Calculated properties

r2SCAN run on Ba2Ni5Ge3 [Ibam] finished: average Bader volume of Ba = 30.8 Å³, average Bader volume of Ni = 17.8 Å³, average Bader volume of Ge = 22.2 Å³
r2SCAN run on Mg3Ir2Si [Fd-3m] finished: average Bader volume of Mg = 6.5 Å³, average Bader volume of Ir = 32.9 Å³, average Bader volume of Si = 11.9 Å³